Simulation summary

At the DFT-r2SCAN level, an O atom (bonded to 3 Ga; 3.87 Å from the defect) at an O vacancy (charge 0; the missing O was bonded to 2 In and 1 Ga; nearest metals In at 1.7 Å, In at 1.8 Å, Ga at 2.2 Å, Ga at 2.9 Å and In at 3.4 Å) in amorphous InGaZnO₄ with a low mass density of 5.24 g cm⁻³ (remark: not checked against measurements; a learned potential made the glass; with the core hole its sign may differ) shows an initial-state O 1s core-level binding energy shift relative to the O average in the defect-free film of 0.11 eV and a ΔEB(O 1s, initial state) with respect to the same site in the defect-free cell of -0.53 eV.

At the RPBE//r2SCAN+rVV10 level, the reaction O-Hf(NEtMe)3* + H2O + H2O → O-Hf(NEtMe)2(OH)* + HNEtMe + H2O (co-reactant's ligand exchange; following O-H* + Hf(NEtMe)4 → O-Hf(NEtMe)3* + HNEtMe; the grafted Hf is bonded to one O and one OH of the surface) on low-cristobalite SiO₂(101) with 4.9 single silanol groups per square nanometre (1.63 nm² simulation cell) (remark: not checked against measurements) shows an E_ads of both co-adsorbed molecules before reaction (negative if bound) of -0.51 eV, a ΔE_rxn from the separated reactants to the separated products of -0.96 eV, an overall reaction energy at the best site found, separated reactants to separated products of -1.20 eV, a product-complex energy relative to the separated reactants (products adsorbed, not yet desorbed) of -0.56 eV and an energy required to desorb both gaseous products of -0.40 eV.